TiC (#194), external pressure of 6 GPa / r2SCAN / relative change in volume ΔV/V$_0$: -2.377 %
Ni$_2$Au$_3$CuSn$_6$ (#163), external pressure of 4 GPa / r2SCAN / relative change in volume ΔV/V$_0$: -3.461 %
C$_4$H$_{12}$Cl$_2$CoN$_{20}$ (#104), external pressure of 8 GPa / r2SCAN / relative change in volume ΔV/V$_0$: -17.58 %
Ag$_2$MgSiO$_4$ (#82), external pressure of 6 GPa / HSE06 / relative change in volume ΔV/V$_0$: -4.903 %